formula & system & theory & remark & 0 K thermochemical limit for the reaction [eV] \\
\hline
gas-phase dissociative ionization e⁻ + mmp → Me2CO + CH2OMe⁺ + 2 e⁻ & parent molecule: 1-methoxy-2-methyl-2-propoxyl radical & ωB97M-V//ωB97X-D3(BJ) & not checked against measurements & 6.91 \\
ionizing collision of an electron with a free GeHF molecule producing GeF + H⁺ + 2e & - & ωB97M-V//ωB97X-D3(BJ) & not checked against measurements & 16.26 \\
loss of H⁻ from GeHF on gas-phase electron attachment to leave neutral GeF & - & B2GP-PLYP-D3(BJ)//ωB97X-D3(BJ) & not checked against measurements & 2.23 \\
the gas-phase ion-pair formation e⁻ + SbO2(OH) → SbO2⁺ + OH⁻ + e⁻ & - & PBE0-D3(BJ)//ωB97X-D3(BJ) & not checked against measurements; a ground state's spin is unsure & 11.07 \\
gas-phase dissociative ionization e⁻ + MgCl(NEt2) → MgCl⁺ + NEt2 + 2 e⁻ & - & ωB97M-V//ωB97X-D3(BJ) & not checked against measurements & 10.68 \\
the gas-phase ion-pair formation e⁻ + SnCl2(C2H4) → SnCl2⁻ + C2H4⁺ + e⁻ & - & B2GP-PLYP-D3(BJ)//ωB97X-D3(BJ) & not checked against measurements & 9.09 \\
the gas-phase ion-pair formation e⁻ + WCl5(NH2) → WCl5⁻ + NH2⁺ + e⁻ & - & ωB97M-V//ωB97X-D3(BJ) & not checked against measurements; far from the other functionals & 9.63 \\
the gas-phase dissociative electron attachment e⁻ + BH(OtBu) → BH + OtBu⁻ & - & PBE0-D3(BJ)//ωB97X-D3(BJ) & not checked against measurements & 3.70 \\
gas-phase DEA reaction CH$_{2}$FCl + e⁻ → CH$_{2}$Cl⁻ + F & - & ωB97M-V//ωB97X-D3(BJ) & not checked against measurements & 4.03 \\
Al⁺ + SiH$_{3}$ + 2e⁻ product channel in the electron ionization of gas-phase Al(SiH$_{3}$) & - & ωB97M-V//ωB97X-D3(BJ) & not checked against measurements & 8.13 \\
gas-phase dissociative electron attachment e⁻ + GeMe(OMe) → GeMe⁻ + OCH3 & - & CCSD(T)//ωB97X-D3(BJ) & not checked against measurements & 3.12 \\
gas-phase EI fragmentation AsO$_{2}$F + e⁻ → [AsOF]⁺ + O + 2e⁻ & - & PBE0-D3(BJ)//ωB97X-D3(BJ) & not checked against measurements & 13.78 \\
ion-pair production in the gas phase (e + AlFCl$_{2}$ → AlFCl⁺ + Cl⁻ + e) & - & CCSD(T)//ωB97X-D3(BJ) & not checked against measurements & 9.65 \\
gas-phase dissociative ionization e⁻ + GaMe3 → GaMe2⁺ + CH3 + 2 e⁻ & - & ωB97M-V//ωB97X-D3(BJ) & not checked against measurements & 9.12 \\
gas-phase dissociative electron attachment e⁻ + PdCp(OH) → Pd(OH) + Cp⁻ & - & ωB97M-V//ωB97X-D3(BJ) & not checked against measurements; a ground state's spin is unsure & 0.27 \\
the gas-phase ion-pair formation e⁻ + AlMe2(OEt) → AlMe(OEt)⁺ + CH3⁻ + e⁻ & - & ωB97M-V//ωB97X-D3(BJ) & not checked against measurements & 9.76 \\
gas-phase dissociative ionization e⁻ + dmae → (CH3)2NCH2CHO + H⁺ + 2 e⁻ & parent molecule: 2-dimethylaminoethoxyl radical & CCSD(T)//ωB97X-D3(BJ) & not checked against measurements & 14.30 \\
gas-phase dissociative electron attachment e⁻ + SnH2Et → SnH2⁻ + C2H5 & - & ωB97M-V//ωB97X-D3(BJ) & not checked against measurements & 0.41 \\
gas-phase DEA pathway from SiCl$_{3}$(NSi$_{2}$H$_{6}$) to the fragment anion NSi$_{2}$H$_{6}$⁻ and its neutral counterpart SiCl$_{3}$ & - & CCSD(T)//ωB97X-D3(BJ) & not checked against measurements & 2.03 \\
gas-phase ion-pair formation e⁻ + NbO(OMe)2 → Nb(OMe)2⁺ + O⁻ + e⁻ & - & r2SCAN-D4//ωB97X-D3(BJ) & not checked against measurements & 12.78 \\
gas-phase dissociative ionization e⁻ + AlMe → Al + CH3⁺ + 2 e⁻ & - & r2SCAN-D4//ωB97X-D3(BJ) & not checked against measurements & 12.95 \\
gas-phase ion-pair formation e⁻ + SiCl(OMe) → SiCl⁺ + OCH3⁻ + e⁻ & - & B2GP-PLYP-D3(BJ)//ωB97X-D3(BJ) & not checked against measurements & 10.58 \\
the gas-phase ion-pair formation e⁻ + AgBr → Ag⁺ + Br⁻ + e⁻ & - & r2SCAN-D4//ωB97X-D3(BJ) & not checked against measurements & 7.30 \\
gas-phase dissociative ionization e⁻ + SnH2(NMe2) → SnH(NMe2) + H⁺ + 2 e⁻ & - & r2SCAN-D4//ωB97X-D3(BJ) & not checked against measurements & 15.20 \\
gas-phase DEA reaction CH$_{2}$(SiH$_{3}$)$_{2}$ + e⁻ → SiH$_{3}$CH$_{2}$SiH$_{2}$⁻ + H & parent molecule: 1,3-disilapropane & r2SCAN-D4//ωB97X-D3(BJ) & not checked against measurements & 2.39 \\
gas-phase DEA pathway from SnH(CF$_{3}$) to the fragment anion CF$_{3}$⁻ and its neutral counterpart SnH & - & PBE0-D3(BJ)//ωB97X-D3(BJ) & not checked against measurements & 0.72 \\
the gas-phase dissociative electron attachment e⁻ + HfH(iPr)3 → Hf(iPr)3⁻ + H & - & ωB97M-V//ωB97X-D3(BJ) & not checked against measurements & 3.23 \\
gas-phase dissociative ionization e⁻ + GaMe3(NH3) → GaMe3 + NH3⁺ + 2 e⁻ & - & PBE0-D3(BJ)//ωB97X-D3(BJ) & not checked against measurements & 10.68 \\
ion-pair production in the gas phase (e + GeClI$_{3}$ → GeI$_{3}$⁺ + Cl⁻ + e) & - & B2GP-PLYP-D3(BJ)//ωB97X-D3(BJ) & not checked against measurements & 7.48 \\
gas-phase dissociative electron attachment e⁻ + As(NMe2)2 → As(NMe2)⁻ + NMe2 & - & PBE0-D3(BJ)//ωB97X-D3(BJ) & not checked against measurements & 1.47 \\
the gas-phase dissociative ionization e⁻ + AsMe2(NCO) → AsMe(NCO)⁺ + CH3 + 2 e⁻ & - & r2SCAN-D4//ωB97X-D3(BJ) & not checked against measurements & 10.49 \\
the gas-phase dissociative electron attachment e⁻ + Ge(iPr)Cl3 → Ge(iPr)Cl2 + Cl⁻ & - & B2GP-PLYP-D3(BJ)//ωB97X-D3(BJ) & not checked against measurements & 0.49 \\